Q: What does GLLB-SC give for PbSi2N4 (No. 11) (remark: doubtful)?
A: The hole mass (harmonic mean over directions) is 1.928 m_e.

Q: What does MACE-MPA-0 (machine-learned potential) give for Na2Ti2Sb2O (No. 139) (-2.4% (001) biaxial strain)?
A: The energy relative to the unstrained cell is 12.53 meV/atom and the mean in-plane stress, positive in tension is -4.289 GPa.

Q: What does MACE-MPA-0+D3(BJ) (machine-learned potential) give for Ti3VO8 (Cm)?
A: The lowest optical phonon at the zone centre (negative if imaginary) is 103.1 cm⁻¹.

Q: What does PBE give for CTiO4 (F-43m)?
A: The mean electron effective mass is 2.58 electron masses.

Task: estimate the PET-OMat-S (machine-learned potential) result for NbW2TaSi5 (Cm).
Answer: bulk modulus 190 GPa

Q: What does r²SCAN give for CoAg3Cu2Sn6 (No. 164)?
A: The density of states within about 0.4 eV of the Fermi level is 0.435 states/eV per atom.

Task: estimate the PBE result for Pb3ZrPtSe7 (No. 107) (remark: doubtful: it includes the strain energy of another functional's geometry).
Answer: formation energy -0.42 eV per atom

Q: What does PBEsol give for Zr3Si (P42/n) (on the lattice of Ta3Si)?
A: The calculated band gap is 0.00 eV.
As measured, unstrained Zr3Si (Ti3P type, P42/n) has a band gap of 0 eV (a metal, no gap).

Q: What does r2SCAN+D3(BJ) give for NbW3S8 (Pm)?
A: The mean distance from the S site to its 3 nearest neighbours is 2.445 Å.

Task: estimate the PBE result for LuTlSeTe (No. 160).
Answer: volume 31.3 Å³ per atom

Task: estimate the PET-OMat-S (machine-learned potential) result for alpha-lithium metaaluminate (-0.5% (0001) biaxial strain).
Answer: lowest optical phonon at the zone centre (negative if imaginary) 233.6 cm⁻¹

Q: What does PBEsol give for ordered GeS0.5Te0.5 (No. 160) (+0.5% (10-10) biaxial strain)?
A: The calculated smallest direct gap is 0.265 eV.

Q: What does r²SCAN give for ordered W0.5Mo0.5O3 (No. 225) (remark: doubtful)?
A: The mean electron effective mass is 0.24 electron masses.

Task: estimate the PBEsol result for Sr3HfTi2O9 (No. 123) (+0.8% (110) biaxial strain).
Answer: volume 12.6 Å³ per atom

Task: estimate the EAM (force field) result for NiCu (No. 12) ([010] axis strained uniaxially by -1.2%).
Answer: energy relative to the unstrained cell 1.109 meV/atom and uniaxial stress, positive in tension -2.666 GPa

Q: What does PBEsol give for CdZnC4N4S4 (No. 82) (uniaxially strained by +2.4% along [001], zero transverse strain)?
A: The hole mass (harmonic mean over directions) is 4.553 m_e, the energy relative to the unstrained cell is -0.101 meV/atom and the uniaxial stress, positive in tension is 0.075 GPa.